## Ti<sub>8</sub>CdCu<sub>3</sub> (space group C2/m, no. 12), -1.2% uniaxial strain along [001]
GGA-PBEsol results
DOS within ~0.4 eV of E<sub>F</sub>: 0.888 states/eV per atom
ΔE vs. the undeformed cell: 0.467 meV/atom
uniaxial stress (tension positive): -0.828 GPa